DFT results

[r2SCAN, for the best-conducting or the mean polarisation] antiperovskite Sc₃SnC: photon energy at which transitions between bands give an ε2 of 1 for the best-conducting or the mean polarisation = 0.90 eV, energy of the lowest plasmon for the best-conducting or the mean polarisation = 0.65 eV
[r2SCAN] Tl2Zr(PO4)2 [P-3]: static dielectric constant = 14
[r2SCAN] LiCaAg [#62]: volume = 24 Å³/atom
[r2SCAN+rVV10] ScBrCl₄ [#15]: formation energy = -1.7 eV/atom